Calculated properties

Fe13Si3 (Pm-3m), neutral carbon interstitial (C_i), 32-atom cell, Fe-rich by GGA-PBEsol -> energy of formation 0.92 eV